Calculations on Nb4TiTaSi4 (space group P4/m, tetragonal) (biaxially strained by +1% in the (001) plane) with SOGGA yield a volume per atom of 15 Å3/atom.
Calculations on InGa3PSb2As (space group Pmm2) (-2% uniaxial strain along [001]) with MS1 yield a volume per atom of 26 Å3/atom.
Calculations on RhAcH6 (space group R-3m, rhombohedral) (biaxially strained by -1% in the (0001) plane) with sX-LDA yield a volume per atom of 9 Å3/atom.
With HSE06, we obtain for V2ScLuO8 (space group I-4m2, tetragonal) a volume per atom of 12 Å3/atom.